{"formula": "Nd28C2O41", "sg": "No. 143", "xc": "DFT-r2SCAN", "formation energy [eV/atom]": -3.44}
{"formula": "Mg2HfZrN4", "sg": "R-3m", "xc": "DFT-r2SCAN", "r2SCAN electronic dielectric constant": 7.44}
{"formula": "SrFeO4 (strontium ferrate(VI))", "sg": "No. 88", "xc": "DFT-r2SCAN", "mean atomic volume [A^3/atom]": 13.7}
{"formula": "K3RhHfSb3F24", "sg": "No. 25", "xc": "DFT-r2SCAN", "calculated band gap [eV]": 1.21}
{"formula": "NiHf3S6", "sg": "No. 146", "xc": "HSE06 with spin-orbit coupling", "E_g,dir − E_g (HSE06+SOC) [eV]": 0.32, "E_g(HSE06) − E_g(HSE06+SOC) [eV]": 0.01}
{"formula": "V3Te4(001) surface", "sg": "No. 12", "case": "slab: large", "xc": "DFT-r2SCAN", "r2SCAN-calculated hydrogen adsorption energy ΔE_H [eV]": 0.10}
{"formula": "Sr3LaZnRuO8", "sg": "No. 38", "xc": "DFT-r2SCAN", "mean atomic volume [A^3/atom]": 13.8}
{"formula": "Zr6Sn3C4", "sg": "No. 194", "xc": "DFT-r2SCAN", "crystal density [g/cm^3]": 7.10, "energy relative to competing phases [meV/atom]": 39, "cohesive energy (E_coh) [eV/atom]": 6.54, "N(E_F) [per eV per atom]": 0.27}